compound & space group & system & theory & remark & result \\
\hline
PdPt2Ta & Pmmn, No. 59 & - & HISS & - & theoretical band gap 0.0 eV \\
AgAl4Ca2Ga3 & C222, No. 21 & gallium-site mercury (4-fold site), 1 in 9 & r²SCAN & - & cell length a 6.026 Å; lattice constant b 6.004 Å; unit-cell edge length c 11.15 Å; avg. dopant–NN distance (4 neighbors) 2.645 Å; ΔV_atom/V_atom 1.039 % \\
Cu3Sn & - & (111) slab, about 9 Å thick, with Al for the outermost Sn & LDA & - & theoretical band gap 0.0 eV \\
InNi2U2 & P4/mbm, No. 127 & - & r²SCAN & doubtful & heat of formation -0.2 eV/atom \\
AuSiY & P63/mmc, No. 194 & neutral silicon-site vacancy, 24-atom cell, from the pure elements & r²SCAN & - & formation enthalpy 2.0 eV \\
Fe2Ga2S5 & P63/mmc, No. 194 & - & LDA & not the ground state & D(E) averaged from about 0.4 eV below to about 0.4 eV above E_F 0.662 states/eV per atom; spin polarisation near the Fermi level -64.71 %; largest local spin magnetic moment μ_spin 3.376 Bohr magnetons \\
Pd2Se2Y7 & Imm2, No. 44 & - & r²SCAN & - & D(E) averaged from about 0.4 eV below to about 0.4 eV above E_F 0.826 states/eV per atom \\
Ba8Sb3AsH4 & I4mm & - & r²SCAN & - & harmonic mean of the directional hole effective masses 0.392 m₀; mixing energy relative to Ba2SbH and Ba2AsH in the P4/nmm structure 5.870 meV atom⁻¹ \\